DFT results

We ran VASP (PBEsol) on WS2, doped with 10^20.67 cm⁻³ Ta, grown at 1100 °C with anion share 0.85 (remark: an upper limit) and found that its decimal logarithm of the compensation charge density in cm⁻³ is 12. When SnSe:Na (N_Na = 10^18.83 cm⁻³, T_growth = 370 °C, anion share = 1) is calculated with our DFT code (r2SCAN) (remark: an upper limit), the decimal logarithm of the compensation charge density in cm⁻³ is 12. When SnS:Li (N_Li = 10^18.7 cm⁻³, T_growth = 300 °C, anion share = 0.9) is calculated with our DFT code (r2SCAN) (remark: an upper limit), the decimal logarithm of the compensation charge density in cm⁻³ is 12. We ran VASP (PBEsol) on a crystal of germanium grown at 900 °C with gallium impurities at a density of 10^20.06 cm⁻³ (remark: an upper limit) and found that its decimal logarithm of the compensation charge density in cm⁻³ is 12.